Simulation summary

The (010) surface of Cu2ZnSiO4 [C2/m] (4.2 Å film) was studied in r2SCAN+rVV10, where its E_vac − E_VBM equals 4.95 eV.

The (010) surface of YO2 [C2/m] (3.7 Å film) was studied in LAK, where its E_vac − E_VBM equals 4.80 eV.

The (010) surface of K2PdS2 [Cmc21] (11.5 Å film) was studied in TASK, where its E_vac − E_VBM equals 2.66 eV.

Within r2SCAN+rVV10+SOC, a sheet of InSbTe3 [Pnma] (2 layers) is found to have an E_vac − E_VBM of 5.02 eV.